HCO adsorbed on Ru(10-15) in the presence of 1.8 preadsorbed ethylbenzene molecules per nm², 1.69 nm² cell, PhEt: ethylbenzene / rev-vdW-DF2 (remark: this method missed its lab check on clean surfaces; the clean surface's cell may differ in width) / ΔΔE_ads vs. clean surface (positive = weaker binding) 0.19 eV
HCOOH on Mo(110) at an initial Cp coverage of 2.3 nm⁻², 1.75 nm² surface supercell / r²SCAN+rVV10//rev-vdW-DF2 (remark: the same calculation in rev-vdW-DF2 missed its lab check on clean surfaces; the clean surface's cell may differ in width) / ΔΔE_ads vs. clean surface (positive = weaker binding) 0.02 eV
Ni(CH2CHCH2)Cp adsorbed on Ni/Si-terminated NiSi(111) precovered with 4.3 I per nm², 1.16 nm² surface supercell / optB88-vdW//rev-vdW-DF2 (remark: the same calculation in rev-vdW-DF2 missed its lab check on clean surfaces; it binds differently on the clean surface) / ΔΔE_ads vs. clean surface (positive = weaker binding) 1.01 eV
N<sub>2</sub>O adsorbate on Ir(111) with a preadsorbed Me-amd density of 2.5 nm⁻², 1.61 nm² cell, Me-amd: N,N'-dimethylacetamidinate / rev-vdW-DF2 (remark: this method missed its lab check on clean surfaces; the clean surface's cell may differ in width) / ΔΔE_ads vs. clean surface (positive = weaker binding) -0.50 eV